Computed values

a learned potential, on a structure that the potential relaxed and DFT didn't run on Zn3Ir3TiHf2 (space group P6_3/mmc) finished: equilibrium volume V0 from ML force field relaxation only (no DFT relaxation) = 15.61 Å³/atom, MLIP formation energy (MLIP-relaxed structure, no DFT relaxation) = -0.523 eV per atom, energy relative to competing phases from a machine-learning potential, on a geometry optimized with the potential but not with DFT = 208 meV per atom
r2SCAN run on BeSrSi(10-13) slab (space group P6_3/mmc) finished: γ_surf = 1.1 J/m²